| Crystal | Case | Method | Result |
|---|---|---|---|
| [Al(CH₄N₂O)(H₂O)₅]3+ in water | octahedral, singlet, ligand bound by 1 carbonyl O; ligand, in any protonation state: urea | B3LYP-D4/C-PCM with no outer waters | distance from the most positive H to its bonded O atom 0.973 angstrom; E_ZPE 507.0 kJ/mol; Al coordination number 6 |
| aqueous [Cu(CH2N5)(H2O)5]⁺ | octahedral, doublet, ligand bound by 1 ring N; ligand, in any protonation state: 5-aminotetrazolate | B3LYP-D4/C-PCM with no outer waters | distance from the most positive H to its bonded O atom 0.972 angstrom; E_ZPE 462.5 kJ/mol; Cu coordination number 6 |
| [Pb(NH₃)₄(H₂O)]2+ in water | roughly square pyramidal, singlet | B3LYP-D4/C-PCM with no outer waters | distance from the most positive H to its bonded O atom 0.970 angstrom; E_ZPE 450.0 kJ/mol; Pb coordination number 5 |
| [Mg(H₃SiO₄)(H₂O)₅]⁺ cation in water | octahedral, singlet, ligand bound by 1 O, protonated at O ×3; ligand, in any protonation state: silicate | B3LYP-D4/C-PCM with no outer waters | distance from the most positive H to its bonded O atom 0.970 angstrom; E_ZPE 446.1 kJ/mol; Mg coordination number 6 |
| [Ru(C₂H₈N₂)(OH)(H₂O)₃]2+ in water | octahedral, doublet, ligand bound by 2 amine N; ligand, in any protonation state: ethylenediamine | B3LYP-D4/C-PCM with no outer waters | distance from the most positive H to its bonded O atom 0.972 angstrom; E_ZPE 543.3 kJ/mol; Ru coordination number 6 |
| aqueous [Ru(SO4)2(H2O)4]⁻ | octahedral, doublet, ligand bound by 2 sulfuryl O; ligand, in any protonation state: sulfate | B3LYP-D4/C-PCM with no outer waters | distance from the most positive H to its bonded O atom 0.973 angstrom; E_ZPE 365.5 kJ/mol; Ru coordination number 6 |
| [VO(C₂H₃O₂)(OH)₂(H₂O)](aq) | distorted octahedral, singlet, ligand bound by 2 carboxyl O; ligand, in any protonation state: acetate | B3LYP-D4/C-PCM with no outer waters | distance from the most positive H to its bonded O atom 0.970 angstrom; E_ZPE 276.9 kJ/mol; V coordination number 6 |
| HSO₄⁻ in water | singlet, protonated at sulfuryl O; ligand, in any protonation state: sulfate | B3LYP-D4/C-PCM with no outer waters | distance from the most positive H to its bonded O atom 0.975 angstrom; E_ZPE 70.0 kJ/mol |
| [Sn(NH₃)(OH)₄(H₂O)](aq) | distorted octahedral structure, 2S + 1 = 1 | B3LYP-D4/C-PCM with no outer waters | distance from the most positive H to its bonded O atom 0.972 angstrom; E_ZPE 299.9 kJ/mol; Sn coordination number 6 |
| aqueous [SnF(OH)5]²⁻ | octahedral, singlet | B3LYP-D4/C-PCM with no outer waters | distance from the most positive H to its bonded O atom 0.969 angstrom; E_ZPE 169.4 kJ/mol; Sn coordination number 6 |
| [Ti(C₆H₅O₇)(OH)₂(H₂O)]− in water | distorted octahedral, singlet, ligand bound by 1 alcohol O and 2 carboxyl O, protonated at carboxyl O; ligand, in any protonation state: citrate | B3LYP-D4/C-PCM with no outer waters | distance from the most positive H to its bonded O atom 0.971 angstrom; E_ZPE 441.8 kJ/mol; Ti coordination number 6 |
| [Sn(CH₃N₅)(OH)(H₂O)₂]⁺ cation in water | distorted seesaw, singlet, ligand bound by 1 ring N, protonated at ring N; ligand, in any protonation state: 5-aminotetrazolate | B3LYP-D4/C-PCM with no outer waters | distance from the most positive H to its bonded O atom 0.972 angstrom; E_ZPE 328.2 kJ/mol; Sn coordination number 4 |